Computed values

Calculations on the reaction O-H* + MoO2Cl2 → O-MoO2Cl* + HCl at a full inhibitor layer of tris(dimethylamino)(methyl)silane (bound by SiMe(NMe2)3 + H* → SiC5H15N2* + C2H7N; 1.4 per nm²) on a-SiO2 (4.1 OH/nm²) (1.45 nm² cell, gas at 10 Pa) with transition-state theory on rev-vdW-DF2//r2SCAN+rVV10 (remark: not checked against measurements; one patch of a glass that a learned potential made; the slab has a lower form; with estimated vibrations) yield an Arrhenius activation energy for reaction from the adsorbed state (400 °C) of 0.68 eV, a log10 of the first-order rate constant for reaction of the adsorbed species, in s⁻¹, at 400 °C of 8.2, a log10(k_−1/s⁻¹) for the reverse step at 400 °C of 12.4 and a log10 of the reactive sticking probability at 400 °C of -6.7.